First-principles data

Formula; Symmetry; Functional; Result
tetragonal CuBa2IO6; I4/mmm; r²SCAN; copper site moment 0.11 μB
triclinic KGdS2O8; P-1; r²SCAN; gadolinium site moment 6.88 μB
Rb5Cr2S6; C2/c; r2SCAN+rVV10; chromium site moment 2.23 μB
trigonal ZnFe2; P-3m1; r²SCAN; "iron site moment 2.57 μB; zinc site moment -0.08 μB"